Q: What does DFT-r2SCAN give for TlSrMg3V3O12 [Imma, No. 74]?
A: The atomic volume is 13.0 Å3/atom.